Computed values

BeSe in P4/nmm, -0.5% uniaxial strain along [100]; PET-OMAD-S+D3(BJ) (machine-learned potential); E_strain 0.177 meV/atom; stress along the uniaxial loading direction (positive for tension) -0.679 GPa
Rb2TiCl4Br2 in I4/mmm, +2.4% biaxial strain in the (001) plane; r²SCAN+rVV10; E_strain 2.167 meV/atom; average of the two in-plane principal stresses (tension taken as positive) 0.482 GPa